Compound & Symmetry & Case & Theory & Result \\
\hline
Ba$_{2}$Ga$_{3}$Ge & P-6m2 & - & r²SCAN+rVV10 & net magnetic moment μ 0.00 μB per atom \\
La2MgRh4Ge3 & P-4m2 & (112) surface & r2SCAN & H adsorption energy (r2SCAN) -0.84 eV; S adsorption energy (r2SCAN) -2.216 eV; hydrogen adsorption energy minus sulfur adsorption energy with the r2SCAN meta-GGA functional 1.37 eV \\
Li$_{2}$Ag$_{4}$In$_{3}$ (11-3) surface & C2/m & - & r2SCAN & specific surface energy 0.69 J/m^2 \\
TaWB (111) surface & Cmcm & - & the study of adsorption in HSE06 (starting from r²SCAN's structures) & O adsorption energy (HSE06) -1.913 eV \\
Na$_{2}$Ni$_{2}$C$_{12}$O$_{12}$·2H$_{2}$O & P2$_{1}$/c & - & r2SCAN & formation enthalpy -0.99 eV atom⁻¹ \\
YVO$_{4}$ & I4$_{1}$/amd & permittivity: HSE06 & an optimally tuned hybrid (PBE-based, from HSE06's permittivity, with a spin-orbit correction) & min. direct gap minus E$_{g}$ (optimally tuned hybrid DFT) 0.00 eV \\
Mn$_{2}$TiSe$_{6}$ & P-3m1 & - & r²SCAN+rVV10 & ρ$_{calc}$ 5.45 g/cc; E$_{hull}$ (compound itself excluded from the hull) 3 meV per atom; cohesive energy 4.01 eV atom⁻¹; Fermi-level density of states 0.28 per eV per atom \\
La$_{27}$Ir$_{17}$Zn & P1 & - & r2SCAN & computed band-gap energy 0.00 eV \\
InTe$_{2}$Se & P2$_{1}$/c & - & r²SCAN+rVV10 & formation enthalpy -0.29 eV atom⁻¹ \\
Cu4ZrS4 & I-42m & - & HSE06 & computed band-gap energy 2.87 eV \\
V$_{12}$MnGe$_{3}$ & Pmmm & - & r2SCAN & elongation of the Wulff polyhedron 1.03; degree of flatness of the equilibrium particle shape 1; Wulff-averaged surface energy 2.43 J/m^2; formation energy at a particle size of 5 nm -0.063 eV atom⁻¹; Wadell sphericity of the Wulff polyhedron 0.97 \\
Hf$_{3}$ZrO$_{8}$ & P1 & - & r²SCAN+rVV10 & ρ$_{calc}$ 9.41 g/cc; E$_{hull}$ (compound itself excluded from the hull) 14 meV per atom; cohesive energy 7.90 eV atom⁻¹ \\